Simulation summary

1. Ca4PdZn (P4/mmm, no. 123): HSEsol calculated bandgap energy 0.0 eV
2. Nb2Mo3Al (R-3m, no. 166): AM05+SOC calculated bandgap energy 0.0 eV
3. RbK2NbO4 (I-42m, no. 121): HSE06 calculated bandgap energy 5.2 eV
4. K2RbScI6 (R3, no. 146): HSE06 calculated bandgap energy 3.9 eV
5. Sr2Au (Fm-3m, no. 225): HSE06 calculated bandgap energy 0.0 eV
6. Al3Au4Zn (P4/mmm, no. 123): HSE06 calculated bandgap energy 0.0 eV
7. Mn5S4Se (Cm), on the lattice of Cd5S4Se: PBEsol calculated bandgap energy 0.3 eV
8. LaIrH6 (R-3m, no. 166): HISS calculated bandgap energy 4.1 eV